AM05 gives La2Pd3IrGa4 (P4mm) (remark: doubtful: it includes the strain energy of another functional's geometry) an enthalpy of formation of -0.76 eV/atom.

DFT (PBEsol) predicts that Hf3SiO4 (Imm2) has an average volume per atom of 12.1 Å³/atom.

HSEsol gives YSc2N3 (I4/mmm) (+2.4% biaxial strain in the (001) plane, other dimensions held) a computed band gap of 1.00 eV.

PBE+D3 gives MgAl2N2 (R-3m) an enthalpy of formation of -1.00 eV/atom.

AM05 gives MgLu2Se4 (Fd-3m) an average volume per atom of 26.4 Å³/atom.

SevenNet-0 (machine-learned potential) predicts that CaPbNb2O6 (P4/mmm) has an enthalpy of formation of -2.34 eV/atom.

In experiments on NiTa2O6 (tetragonal, FeTa2O6 type, P42/mnm), a = 4.71, c = 9.12 Å. DFT (LDA) predicts that NiTa2O6 (P42/mnm) (spins ferromagnetic) has an a-axis length of 4.685 angstrom, a c lattice constant of 8.947 angstrom, a density of 8.736 g/cm^3 and a nearest-neighbor distance averaged over all atoms of 1.976 angstrom.

When Se (P3121) is measured, the bulk modulus is 9.1 GPa (hexagonal, 298 K). DFT (LDA) gives trigonal Se (P3121) (remark: doubtful: it relaxed to a cell whose proportions differ from the given one's by over 8%) a bulk modulus K of 39 GPa.